Simulation summary

crystal  theory  shortest N–Mo bond length between adsorbate and surface [Å]  longest intra-adsorbate C-H bond length [Å]  d(C–N) in the adsorbate [Å]
N(CH3)2 adsorbed on the Mo (321) facet  rev-vdW-DF2  2.16  1.11  1.48